Task: estimate the r2SCAN on r2SCAN+rVV10 geometries result for a surface Ru atom (bonded to O and 9 Ru, and to Si of the adsorbate; 1.2 Å below the adsorbate-free surface's top heavy atom; one of 2 alike) beside reacted Si2Cl6 (split into Cl4Si2 (on O and Ru) and 2 × Cl (on Ru)) on Ru(0001), with a quarter layer of O in hcp hollows (2×2) (coverage 0.99 per nm²) (remark: other products may be lower).
Answer: Q_Bader of Ru (ground state) 0.06 e, QTAIM charge of Ru in the presence of the core hole, including the hole's charge -0.23 e and range of initial-state Ru 3d5/2 core-level shifts among like atoms (max − min) 0.19 eV